At the r²SCAN+rVV10 level, a Cl atom (bonded to Si, and to Ru of the surface) of intact adsorbed SiCl2 on Ru(0001), with a quarter layer of O in hcp hollows (2×2) (coverage 0.99 per nm²) (remark: a bond of the surface opens) shows a bond length Cl-Si of 2.22 Å, a bond length Cl-Ru (to the surface) of 2.55 Å and a height above the adsorbate-free surface's top heavy atom of 1.3 Å.
According to harmonic transition-state theory on rev-vdW-DF2, the reaction Mo((CH3)3CN)2(N(CH3)2)2* + O* → Mo((CH3)3CN)2(CH3NCH2)(N(CH3)2)* + OH* on Mo(110) precovered with 4.6 O per nm² (1.75 nm² surface supercell) (remark: this method missed its lab check on clean surfaces' barriers; may be too fast, as any rise to the separated fragments isn't counted) has a log10 of the forward rate constant in s⁻¹ (200 °C, per site at unit coverages) of -3.1, a log10 of the forward rate constant in s⁻¹ (300 °C, per site at unit coverages) of -0.4 and a log10 of the forward rate constant in s⁻¹ (400 °C, per site at unit coverages) of 1.5.
According to transition-state theory on rev-vdW-DF2//r²SCAN+rVV10, the etch step (*N)2(*NH)SiF + H2O(g) → (*N)2SiF(OH)···*NH2 (H2O adding across the Si-N back bond (to *NH); biaxially strained by -4%) on β-Si3N4(0001) surface with 6.0 NH2 groups and 6.0 NH groups per nm² (1.38 nm² supercell) (remark: r2SCAN+rVV10 missed its lab check on barriers) has a log10 of the rate of crossing the barrier in s⁻¹ (from the gas at 1 Torr, per free site, 25 °C) of -22.1, a log10 of the rate of crossing the barrier in s⁻¹ (from the gas at 1 Torr, per free site, 250 °C) of -12.0, a log10 of the rate of crossing the barrier in s⁻¹ (from the gas at 1 Torr, per free site, 600 °C) of -6.5, a log10 of the rate constant of crossing the barrier in s⁻¹ (from the adsorbed state, 25 °C) of -18.6, a log10 of the rate constant of crossing the barrier in s⁻¹ (from the adsorbed state, 250 °C) of -5.9 and a log10 of the rate constant of crossing the barrier in s⁻¹ (from the adsorbed state, 600 °C) of 0.8.
At the ωB97M-V//r²SCAN+rVV10 level, the etch step H2O2(g) → H2O (near the surface, with no covalent bond to it) + O (on the site's own Si and its neighbour Si), with the surface's Si-Si parted (the first reaction of H2O2 near the Si-H end group's bond of (*Si)2(*SiH)SiH) on Si(100)-(2×1), with one H on each dimer atom (1.18 nm² cell) (remark: r2SCAN+rVV10 missed its lab check on barriers; another bond may react more easily) shows an activation barrier (from the adsorbed state) of 1.47 eV, a transition-state energy (relative to the separated reactants) of 1.17 eV, a reverse barrier of 6.67 eV and an overall barrier (largest rise from any state to a later one) of 1.47 eV.
According to ωB97M-V//r²SCAN+rVV10, the reaction CHO2* + H* → H2 + CO2* at a full inhibitor layer of HCOOH (bound by HCOOH + OH* → CHO2* + H2O; 4.5 per nm²) on amorphous Al2O3 film surface with an areal OH density of 7.2/nm² (1.11 nm² surface unit cell) (remark: r2SCAN+rVV10 missed its lab check on layers' densities and losses; a product that is written as adsorbed lies loose; one patch of a glass that a learned potential made; other bonds change too; the initial surface has a lower form; the slab has a lower form) has a reaction energy (to the separated products) of 1.04 eV.
At the r²SCAN+rVV10 level, the reaction Si-H + H2 → Si-H + H2 of one molecule with one Si-H bond in amorphous hydrogenated silicon nitride (SiN:H) with 20 atomic percent hydrogen (simulation cell Si44N62H26) (at one 1.47 Å bond picked as typical, with the attacked Si bonded to 1 H and 3 N, and the leaving H to 1 Si, with the molecule beside it, before it reacts) (remark: the glass is a bond-switching model) shows a Bader charge of the attacked Si of 2.98 e, a Bader charge of the leaving H of -0.68 e, a Bader charge of the molecule's attacking H of -0.01 e and a Bader charge of the transferred H of 0.00 e.
According to RPBE//rev-vdW-DF2, the reaction CHCHCCCH* → CHCHC* + CHC* on Co/Si-terminated CoSi(100) (remark: not checked against measurements) has a reaction energy (each species adsorbed separately) of 0.61 eV.
According to r²SCAN-D4/SMD//B3LYP-D4, the breaking of the silicon–silicon bond in SiH2(OH)-Si(SiH3)(GeH3)2 (a molecular model of SiGe) by the HF2⁻ ion in water (microsolvated by 3 extra waters, 1 mol/L etchant, associative route) (remark: this method missed its lab check) has a Gibbs energy of the reactant complex relative to the separated reactants (25 °C) of 14.3 kJ/mol, a Gibbs energy of the first transition state relative to the separated reactants (Si-F forms and 2 H transfers, 25 °C) of 44.9 kJ/mol, a Gibbs energy of the first intermediate relative to the separated reactants (adduct, 25 °C) of 29.3 kJ/mol, a Gibbs energy of the second transition state relative to the separated reactants (Si-Si breaks, 25 °C) of 35.1 kJ/mol, a Gibbs energy of the second intermediate relative to the separated reactants (with the bond broken and a new group on the center, 25 °C) of 18.7 kJ/mol and a Gibbs energy of the third transition state relative to the separated reactants (H transfer, 25 °C) of 22.8 kJ/mol.
At the ωB97M(2)//PBE0-D3(BJ) level, the gas-phase reaction PH2(NMe2) → PH + HNMe2 (remark: not checked against measurements; the products need a change of spin) shows an activation enthalpy at 298 K (one step) of 214.8 kJ/mol.
At the PBE0-D3(BJ) level, the gas-phase reaction PMe2(OEt) → PMe2 + OEt (remark: not checked against measurements) shows a bond dissociation enthalpy at 298 K of 329.6 kJ/mol and a reaction entropy at 298 K and 1 bar of 189 J/(mol K).
According to r²SCAN-D4//ωB97X-D3(BJ), the homogeneous gas reaction GeCl2 + CH3 → GeCl + CH3Cl (abstraction route) has a reaction enthalpy at 298 K of 73.8 kJ/mol.
According to transition-state theory on rev-vdW-DF2//r²SCAN+rVV10 (no better than guessing on published processes), the initial uptake of Si2Cl6 with no inhibitor on bare Cu(111) versus methylated amorphous SiO2 (SiOCH model) with 2.8 Si-CH3 per nm² and 1.4 OH per nm² (p_precursor = 10 Pa) (remark: this method missed its lab check on sticking probabilities; first steps on ideal surfaces, not a film's selectivity; one patch of a glass that a learned potential made; the slab may have a lower form; this approach missed its lab check on selectivity; uptake on Cu(111) may be too low) has a log10 of the uptake rate on Cu(111) over that on SiOCH (250 °C) of 2.0 and a log10 of the uptake rate on Cu(111) over that on SiOCH (400 °C) of 1.8.
According to r2SCAN, substitutional S on the Al site at the Σ5(210)[001] symmetric tilt grain boundary of CsCl-type NiAl (solute coverage 5.45 atoms/nm²) has a shortest S-Ni distance of 2.20 Å, a Bader charge of the S solute of -0.64 e and an expansion normal to the boundary, relative to the clean one of -0.07 Å.
At the PBEsol level, Zn-doped anatase TiO2 with 1 Zn substituting for Ti and 1 oxygen vacancy per 8 formula units (lowest-energy configuration found, relaxed at zero stress, space group Cm, ideal anatase axes a ≤ b, single domain, clamped, 0 K) (remark: the same calculation in r2SCAN+rVV10 missed its lab check; the cell is polar, so this may be a frozen ferroelectric's response) shows a lowest principal static permittivity of 23.4, a middle principal static permittivity of 39.2 and a highest principal static permittivity of 60.3.
According to DD-r²SCAN + one-dimensional multiphonon theory with HSE06 coupling, N on Al's site in wurtzite AlN (P63mc) (net spin 2 μB at charge -2 and 1 μB at charge -3, in a metastable form at charge -3) (remark: such values missed their lab check badly, and real capture can be far faster) has a direct multiphonon capture cross-section at 300 K (electron capture at charge -2) of 7.3e-19 cm².
At the B3LYP-D4/C-PCM with no outer waters level, the water-solvated [Ga(C4H3O6)(H2O)3] complex (octahedral, singlet, ligand bound by 1 alcohol O and 2 carboxyl O, protonated at alcohol O; ligand, in any protonation state: L-tartrate) shows a O-H bond length of the most positive H of 0.973 Å, a zero-point energy of 410.1 kJ/mol and a coordination number of Ga of 6.
According to PBE0-D3(BJ)//ωB97X-D3(BJ), SiClI → SiCl + I (gas phase) (remark: not checked against measurements) has a bond dissociation energy at 0 K of 2.98 eV.
At the r²SCAN+rVV10 level, polar orthorhombic (Pca21) HfO2 with Si on 6.25% of the cation sites ((001) film at -2% biaxial strain, one quasi-random Hf30Si2O64 cell, single domain, axis 1 the long one and 3 along the polarization as counted from fluorite) shows a clamped-ion piezoelectric constant e33 of 0.58 C/m², an internal-strain part of the piezoelectric constant e33 of -1.55 C/m² and a clamped-ion elastic constant C33 of 476 GPa.
According to B2GP-PLYP-D3(BJ)//ωB97X-D3(BJ), the gas-phase dissociative ionization e⁻ + TiF4(PMe3) → TiF4⁺ + PMe3 + 2 e⁻ (remark: not checked against measurements) has a thermochemical threshold energy at 0 K of 15.16 eV.
At the r²SCAN+rVV10 level, a vacuum-separated ZrO2 (101) slab containing 8 cation planes and constructed from the non-centrosymmetric orthorhombic structure (space group Pca2_1) (bulk P ∥ c, 1×2 cell, 1 × [F⁻(ads) on the +P face, substitutional F_O on the −P face] per 74 Å² cell) (remark: not checked against measurements) shows a polar displacement in the film's middle as a share of the bulk's (along the bulk's direction) of 68 %, a polar displacement of the cations relative to the anions in the film's middle (in-plane magnitude) of 0.152 Å and a polar displacement of the cations relative to the anions in the film's middle (toward the positive face) of 0.127 Å.
At the r²SCAN+rVV10 level, the reaction Y* + 3 F* + 3 Ga(NMe2)3(g) → Y vacancy + Y(NMe2)3(g) + 3 GaF(NMe2)2(g) at a top Y atom (originally bonded to 8 F) on (010)-oriented YF3 surface (surface unit cell of 1.66 nm²) (remark: this method missed its lab check on which materials etch) shows an overall reaction energy per atom removed of 8.72 eV.
According to rev-vdW-DF2, cyclo[CH(SiCl)CHCHCHCH](ads) → C5H5(ads) + SiCl(ads) over Si-terminated Mo3Si (110) (remark: this method missed its lab check; the barrier may be far too high, as the path may not begin at the reactant's lowest pose) has an activation barrier from the adsorbed reactant of 0.73 eV.
According to r2SCAN, (Na, Sc)-codoped w-ZnO with Na on 4.17% and Sc on 4.17% of cation sites (single-domain, fully relaxed Zn44Na2Sc2O48 supercell, one special quasi-random structure) (remark: the same calculation in r2SCAN+rVV10 missed its lab check) has a piezoelectric constant d33 of 14.7 pm/V, a piezoelectric constant d31 of -6.9 pm/V, a piezoelectric constant d15 of -12.6 pm/V and a piezoelectric constant d33,f of a clamped film (along c) of 7.03 pm/V.
At the PBEsol on r²SCAN+rVV10 geometries level, P4mm-PbTiO3 (bulk crystal) (zero external stress) (remark: not checked against measurements) shows a calculated band gap of 1.70 eV.